First-principles data

Compound; Space group; Case; Functional; Work function φ [eV]
(010)-oriented In2Pd surface; Fddd; d_slab = 7.4 Å; r²SCAN; 4.22